Calculated properties

1. double perovskite Ba2LiO6Os, neutral Li vacancy defect (Vac_Li), 40-atom cell, from the pure elements: TM (remark: doubtful: it includes the strain energy of another functional's geometry) formation energy 3.7 eV
2. Cs2H6Si (Fm-3m, #225), neutral H self-interstitial (H_i), 36-atom cell: DFT-LDA calculated largest energy gap near the Fermi level 1.693 eV, calculated ε(lowest unoccupied) − ε(highest occupied) 0.000 eV